Calculated properties

DFT-PBE gives orthorhombic Al₂GaP₃ in Cmc2₁ an ε(0) of 11.2.
DFT-PBE gives orthorhombic GaAl₂SbAs₂ in F222 (remark: doubtful) an ε(0) of 14.7.
Measurements on KCl (NaCl type, Fm-3m) find a static permittivity of 4.85 (infrared reflectivity oscillator fit). DFT (LDA) predicts that KCl in Pm-3m has an ε(0) of 6.9.
DFT-PBEsol predicts that orthorhombic AlGaZnO₄ in Imma has an ε(0) of 10.0.
DFT-PBE gives orthorhombic MgZnO₂ in Cmmm an ε(0) of 7.3.
DFT-r2SCAN gives monoclinic Al₂ScGaN₄ in Cm an ε(0) of 32.2.
DFT-PBE gives rhombohedral InGaAl₂O₆ in R3 an ε(0) of 13.7.
PBE+D3(BJ) gives monoclinic AuCuO₄F₂ in C2 (remark: doubtful) an ε(0) of 9.9.
DFT (LDA) predicts that tetragonal Zn₂SeS in P4̄m2 has an ε(0) of 9.5.
DFT-PBEsol predicts that hexagonal Mg₂PCl in P6̄m2 (remark: doubtful) has an ε(0) of 10.4.
DFT-PBEsol gives orthorhombic indium gallium zinc oxide in Imma an ε(0) of 12.0.
DFT-PBEsol predicts that orthorhombic Li₂TaNbO₆ in Amm2 has an ε(0) of 9.2.